DFT results

With HSE06 (relaxed in HSE06), we obtain for F-doped amorphous In-Ga-O (one F_O, In:Ga = 1:2) (at an O site originally bonded to Ga at 1.90 Å, Ga at 1.90 Å, Ga at 1.97 Å, In at 2.54 Å) (remark: a learned potential made the glass; not checked against measurements; one site in one model; includes a lasting rearrangement of the glass) an E_CBM - E(-/+) of -0.93 eV.
Calculations on an O atom (bonded to 3 In and 1 Zn; 2.51 Å from the defect) at an O vacancy (charge +2; the missing O was bonded to 3 In and 1 Zn; nearest metals Zn at 2.3 Å, In at 2.3 Å, In at 2.4 Å, In at 2.7 Å and Zn at 3.1 Å) in a-InGaZnO (In:Ga:Zn = 10:1:1) with HSE06 on r²SCAN geometries (remark: such values missed their lab check; a learned potential made the glass; the sign means little, as η is near 1) yield a C_Q(¹⁷O) of -1.92 MHz.
Calculations on an m-ZrO2 (111) slab in vacuum (P21/c, 5 cation layers) (with 5 H2O taken up on each face per 49 Å² cell) with r²SCAN+rVV10 (remark: not checked against measurements) yield an ECoN in cation layer 1 from the surface (mean of both sides) of 6.7, an ECoN in cation layer 2 from the surface (mean of both sides) of 6.7 and an ECoN in cation layer 3 from the surface (mean of both sides) of 6.7.
With B2GP-PLYP-D3(BJ)//ωB97X-D3(BJ), we obtain for dissociative electron capture by gaseous IrS2 to give IrS⁻ and atomic sulfur (remark: not checked against measurements) a thermodynamic threshold energy at 0 K of 2.33 eV.
With optB88-vdW//r²SCAN+rVV10, we obtain for the reaction Ru(tmm)(CO)3 → Ru(tmm)(CO)2* + CO* (Ru(tmm)(CO)3 = tricarbonyl(trimethylenemethane)ruthenium) at a full inhibitor layer of ethanol (bound by EtOH → C2H5O* + ½ H2; 5.4 per nm²), less one molecule per cell, on pristine Co(0001) (1.47 nm² cell) (remark: not checked against measurements; from a constrained structure, not a true saddle; the reference layer relaxed to a lower form; the top may be a constrained point on the way into the layer) a ΔETS (vs. separated reactants) of 0.64 eV and a TS energy on the inhibited surface relative to that on the uninhibited surface, each at its best site of 2.87 eV.
With GGA-PBEsol, we obtain for wurtzite-type Al0.75Sc0.25N with yttrium substituted on 16.7% of the cation sites ((0001) film at +2% biaxial strain, one quasi-random Al28Sc12Y8N48 cell) (remark: the same calculation in r2SCAN+rVV10 missed its lab check) an ε∞ perpendicular to c of 5.77 and an εzz^∞ (z ∥ c) of 6.09.
With r²SCAN-D4//ωB97X-D3(BJ), we obtain for the gas-phase dissociative electron attachment e⁻ + SMe → H2CS⁻ + H (parent molecule: methanethiyl radical) (remark: not checked against measurements) a thermodynamic threshold energy at 0 K of 1.62 eV.
With r2SCAN meta-GGA, we obtain for LiLaGe2 in Pnma, orthorhombic (r2SCAN structure, axes b < a < c) a ballistic conductance per unit area across the (001) plane of 0.124 ×10¹⁵ S/m², a ballistic conductance per unit area across the (100) plane of 0.137 ×10¹⁵ S/m², a ballistic conductance per unit area across the (010) plane of 0.212 ×10¹⁵ S/m², a ballistic conductance per unit area across the (110) plane of 0.202 ×10¹⁵ S/m², a ballistic conductance per unit area across the (101) plane of 0.133 ×10¹⁵ S/m² and a ballistic conductance per unit area across the (011) plane of 0.204 ×10¹⁵ S/m².